| crystal | space group | case | functional | remark | result | observed |
|---|---|---|---|---|---|---|
| tin molybdenum sulfide SnMoS$_{4}$ | No. 51 | - | rev-vdW-DF2 | - | longest distance from S to its first shell of neighbours 2.693 Å | - |
| strontium zinc hydride Sr$_{2}$ZnH$_{6}$ | No. 139 | - | HSE06 | - | computed band gap 2.28 eV | - |
| potassium titanium nitride K$_{2}$TiN$_{2}$ | No. 164 | under biaxial strain of -2.4% in the (0001) plane | r²SCAN+rVV10 | - | volume 17.4 Å³ per atom | - |
| zirconium(IV) silicate | No. 47 | - | r2SCAN | - | density 4.804 g/cm³; mean distance to the nearest neighbour 1.895 Å; lattice constant a 2.976 Å; lattice constant b 6.455 Å; lattice constant c 6.596 Å; mean distance from the Si site to its 6 nearest neighbours 1.906 Å | ZrSiO4 (zircon, I41/amd): density = 4.69 g/cm³ (single crystal) |
| zirconium chromium selenide ZrCrSe$_{4}$ | No. 10 | - | vdW-DF-C09 | doubtful: it includes the strain energy of another functional's geometry | formation energy -0.89 eV per atom | - |
| intermetallic CeFe2Zn3 | P6/mmm | - | PBEsol | doubtful | density of states within about 0.4 eV of the Fermi level 1.549 states/eV per atom; largest spin moment on one atom 2.064 μB | - |
| Zr-Ni-Pt-Sn compound Zr$_{4}$Ni$_{5}$Pt$_{3}$Sn$_{4}$ | No. 215 | - | LDA | - | density of states within about 0.4 eV of the Fermi level 0.612 states/eV per atom | - |
| NaO$_{2}$Br | No. 15 | - | PBEsol | - | hole mass (harmonic mean over directions) 3.285 m_e; shear modulus (Hill average) 13.23 GPa; Young's modulus (Hill average) 34.04 GPa; Poisson's ratio (Hill average) 0.286; longitudinal speed of sound in a polycrystal 3.494 km/s | - |
| yttrium nickel silicide Y$_{3}$Ni$_{4}$Si$_{4}$ | No. 71 | - | HSE06 | - | volume 15.8 Å³ per atom | - |
| indium gallium aluminum arsenide In$_{4}$Ga$_{3}$AlAs$_{8}$ | No. 115 | uniaxial strain ε = -1.5% along [110] | r2SCAN | - | energy relative to the unstrained cell 1.185 meV/atom; uniaxial stress, positive in tension -0.948 GPa | - |
| sodium chromium nickel oxide Na$_{5}$CrNi$_{4}$O$_{10}$ | No. 166 | - | PBE+U | - | lattice constant a 3.009 Å; lattice constant c 79.88 Å | - |
| Sn4ZnSe2Te3 | R3m | - | r2SCAN | - | density 5.953 g/cm³; mean distance to the nearest neighbour 2.868 Å; lattice constant a 4.316 Å; lattice constant c 56.08 Å; mean distance from the Zn site to its 6 nearest neighbours 3.015 Å | - |
| AlTaNi2 | P4/mmm | - | PBEsol | - | density of states within about 0.2 eV of the Fermi level 0.651 states/eV per atom; mean Fermi velocity 4.996 10⁵ m/s; shear modulus (Hill average) 85.03 GPa; Young's modulus (Hill average) 223.6 GPa; elastic constant C11 269.2 GPa; elastic constant C12 168.6 GPa | - |
| barium palladium phosphide BaPd$_{2}$P$_{2}$ | No. 12 | pressure: 3 GPa | SOGGA | - | volume 17.9 Å³ per atom | - |
| strontium tin telluride SrSn$_{5}$Te$_{6}$ | No. 12 | - | r2SCAN | - | electron effective mass 0.14 electron masses | - |
| hafnium indium phosphide Hf$_{2}$InP | No. 194 | under biaxial strain of +0.75% in the (0001) plane | PET-OMAD-S (machine-learned potential) | - | volume 20.3 Å³ per atom | - |
| Cs$_{4}$RbLiO$_{2}$Se | No. 123 | - | SevenNet-l3i5 (machine-learned potential) | - | shear modulus (Hill average) 7.04 GPa; Young's modulus (Hill average) 18.74 GPa; elastic constant C11 31.78 GPa; elastic constant C12 11.01 GPa; elastic constant C13 13.33 GPa; elastic constant C33 27.93 GPa | - |
| barium silver aluminum fluoride BaAgAlF$_{6}$ | No. 149 | pressure: 3 GPa | r2SCAN | - | median energy of the optical transitions 14.75 eV | - |
| lead tin cadmium selenide Pb$_{3}$SnCd$_{2}$Se$_{6}$ | No. 164 | - | r2SCAN | - | density 7.414 g/cm³; mean distance to the nearest neighbour 2.964 Å; lattice constant a 4.239 Å; lattice constant c 41.41 Å; mean distance from the Se site to its 6 nearest neighbours 2.997 Å | - |
| Ba$_{4}$SnGe$_{3}$O$_{12}$ | No. 1 | - | PBEsol | - | volume 17.0 Å³ per atom | - |
| K2ScRuO6 (potassium scandium ruthenium oxide) | Fm-3m | - | PBEsol+DMFT | - | largest lasting moment of a d shell in the paramagnet 0.349 μB; largest instantaneous moment of a d shell 1.732 μB; mass enhancement of the quasiparticles 1.185 | - |
| U-Ni-In compound UNi$_{4}$In | No. 216 | - | PBEsol | - | density of states within about 0.2 eV of the Fermi level 1.516 states/eV per atom; spin polarisation near the Fermi level 25.19 %; largest spin moment on one atom 0.245 μB | - |
| MgCdZnHgSe$_{4}$ | No. 25 | - | PBEsol | - | bulk modulus 54 GPa | - |
| Mo-Pt compound MoPt$_{3}$ | No. 221 | - | AM05 | - | magnetic moment 0.35 μB per atom | - |